[r²SCAN] gallium phosphide in P6_3mc, hexagonal wurtzite, tensile loading parallel to [0001], cell otherwise free to deform: distance between the Ga-P neighbours that the load stretches most (at 0% tensile strain) = 2.369 Å, distance between the Ga-P neighbours that the load stretches most (at 1% tensile strain) = 2.383 Å, distance between the Ga-P neighbours that the load stretches most (at 2.5% tensile strain) = 2.408 Å, distance between the Ga-P neighbours that the load stretches most (at 5% tensile strain) = 2.455 Å, distance between the Ga-P neighbours that the load stretches most (at 7.5% tensile strain) = 2.508 Å, distance between the Ga-P neighbours that the load stretches most (at 10% tensile strain) = 2.569 Å